First-principles data

Ag₂BaSiS₂Te₂ (C2), (100) surface, film 17.8 angstroms in thickness by r2SCAN-L (remark: doubtful: it includes the strain energy of another functional's geometry) -> surface energy 0.22 J/m2
sodium copper carbide (NaCuC₂) (P4/mmm), (110) surface, film 7.9 angstroms in thickness by r2SCAN -> surface energy 0.23 J/m2
scandium bismuth selenide (Sc₅BiSe₄) (Immm), (100) surface, film 7.8 angstroms in thickness by HSEsol (remark: doubtful: it includes the strain energy of another functional's geometry) -> surface energy 0.89 J/m2
intermetallic TaMo₁₀ (C2/m), (100) surface, film 5.6 angstroms in thickness by HSE06 (remark: doubtful: it includes the strain energy of another functional's geometry) -> surface energy 3.72 J/m2
La6CN2 (P-1), (110) surface, 9.3 Å film by r2SCAN (remark: doubtful: it includes the strain energy of another functional's geometry) -> surface energy 0.76 J/m2
TiSiGe (Fdd2), (010) surface, 6.5 Å film by WC (remark: doubtful: it includes the strain energy of another functional's geometry) -> surface energy 1.97 J/m2
magnesium cadmium mercury telluride (MgCdHg₂Te₄) (R3m), (112̄0) surface, film 9.2 angstroms in thickness by PBEsol -> surface energy 0.23 J/m2
intermetallic MgCu₅ (C2/m), (110) surface, film 10.0 angstroms in thickness by WC (remark: doubtful: it includes the strain energy of another functional's geometry) -> surface energy 1.92 J/m2
zirconium tantalum oxide (ZrTaO₄) (P2₁/c), (001) surface, film 10.5 angstroms in thickness by r2SCAN -> surface energy 1.18 J/m2
cubic magnesium germanide, (110) surface, film 6.7 angstroms in thickness by r2SCAN -> surface energy 0.95 J/m2
silver zinc gallium telluride (AgZnGaTe₃) (Cm), (010) surface, film 10.8 angstroms in thickness by HSE12 (remark: doubtful: it includes the strain energy of another functional's geometry) -> surface energy 0.23 J/m2
intermetallic YAu₃Ga₂ (C2/m), (100) surface, film 7.6 angstroms in thickness by r2SCAN -> surface energy 1.10 J/m2